Calculated properties

| compound | space group | theory | result |
|---|---|---|---|
| lithium zirconium nitride | P-3m1 | r2SCAN+rVV10 | ΔHf -1.35 eV/atom |
| Pt3Ge | I4/mcm | r2SCAN meta-GGA | total solar absorptance of a smooth, flat surface 42 %; localized surface plasmon resonance quality factor −ε1/ε2 at 800 nm 0.00; reflectance at 800 nm 60 %; daylight transmittance at a film thickness of 10 nm 15 %; polarization-dependent reflectance difference (800 nm) 5 points; median-to-maximum ratio of the plasma frequencies along the three principal axes 1 |
| Ca4Al3B3O13 | P-43n | a learned potential, on a structure that the potential relaxed and DFT didn't | MLIP-relaxed volume (no DFT relaxation) 12.69 Å^3/atom; MLIP formation energy (MLIP-relaxed structure, no DFT relaxation) -3.194 eV/atom; energy relative to competing phases from a machine-learning potential, on a geometry optimized with the potential but not with DFT 124 meV atom⁻¹ |
| α-diplatinum silicide | - | r2SCAN meta-GGA | total solar absorptance of a smooth, flat surface 33 %; localized surface plasmon resonance quality factor −ε1/ε2 at 633 nm 0.36; reflectance at 633 nm 64 %; daylight transmittance at a film thickness of 10 nm 27 %; polarization-dependent reflectance difference (633 nm) 21 points; median-to-maximum ratio of the plasma frequencies along the three principal axes 0.66 |